Simulation summary

Al7 C8 Nb16 P1 (No. 187) by r2SCAN => bulk modulus 186 GPa
Cu1 Hg2 Ni11 Ta6 (No. 99) by r2SCAN (remark: the magnetic order is undecided) => net magnetic moment 0.02 μB/atom
NaCuP2O6 (C2/c) by r2SCAN => density 3.38 g/cm³, energy above competing phases 63 meV/atom, cohesive energy 4.91 eV/atom
Ag1 H1 In1 O4 Sc1 (No. 11) by r2SCAN => volume 12.5 Å³/atom